Simulation summary

crystal, symmetry, case, theory, remark, result
EuGeLi2S4, No. 121, "Co atom occupying a Li lattice site, 1 in every 8 substituted", GGA-PBEsol, -, lattice constant a 6.445 Å; lattice constant c 7.415 Å; mean distance from the doped site to its 4 nearest neighbours 2.200 Å; change in volume per atom -2.065 %
Fe4Ni7Pd, No. 2, "(0 0 1)-oriented surface, film thickness 6.1 Å", r²SCAN, -, work function 4.97 eV
MoTa3W3, No. 8, "neutral Ta-site vacancy (site 3 of 3), supercell size: 28 atoms", GGA-PBEsol, -, density of states within about 0.4 eV of the Fermi level 0.702 states/eV per atom
LaO7Si2Y, No. 5, -, MACE-MPA-0 (machine-learned potential), doubtful: the cell and its end members may not have kept one structure, energy of mixing from Y2Si2O7 and La2Si2O7 in the C2/m structure -1.226 meV/atom
ZnSiO3 (zinc metasilicate), No. 30, -, r2SCAN+D3(BJ)-ATM, -, hole mass (harmonic mean over directions) 1.752 m_e
HfN4TaZr2, No. 156, "neutral N-site vacancy (next to 3 Hf and 3 Zr), relative to the pure elements, supercell of 32 atoms", r²SCAN, doubtful, defect formation energy 3.62 eV
HfNbTa, No. 156, "(11-20)-oriented surface, film thickness 4.7 Å", HSE, -, theoretical band gap 0.00 eV
Te5V, -, "P atom occupying a Te lattice site (6-fold site) in a sheet, 1 in every 30 substituted", r²SCAN, -, lattice constant a 3.917 Å; lattice constant b 13.44 Å; height between the outermost atoms 5.271 Å; mean distance from the doped site to its 6 nearest neighbours 2.796 Å; change in area per atom -1.913 %
Zr10AlSnSb4, I422, -, PET-MAD-S 1.6 (machine-learned potential), -, elastic constant C44 42.79 GPa; Poisson's ratio (Hill average) 0.285
Hf2N4TiZr, No. 156, "(11-20)-oriented surface, film thickness 7.7 Å", r²SCAN, -, surface energy 2.60 J/m²
Ag2CrF8Ga, No. 65, "neutral F-site vacancy (next to 1 Cr), supercell size: 24 atoms", vdW-DF-cx, -, theoretical gap between filled and empty levels 0.162 eV
Ba2CrF6, No. 64, -, r²SCAN, -, energy of formation -3.72 eV per atom
CuAlTe2 (copper aluminium ditelluride), No. 122, "Re atom occupying a Cu lattice site, 1 in every 10 substituted", HSE, -, net spin moment of the cell 2 μB; largest spin moment on one atom 1.291 μB
CoPd3, R-3m, "(11-20) surface, 6.7 Å film", GGA-PBEsol, -, density of states within about 0.2 eV of the Fermi level 1.165 states/eV per atom; spin polarisation near the Fermi level -45.26 %; largest spin moment on one atom 2.083 μB
MoCr, Pm-3m, "(110) surface, 12.7 Å film", GGA-PBEsol, -, surface energy 3.21 J/m²
SnGe5S3Te3, P1, -, rev-vdW-DF2, -, theoretical widest gap near the Fermi level 0.218 eV; theoretical gap between filled and empty levels 0.218 eV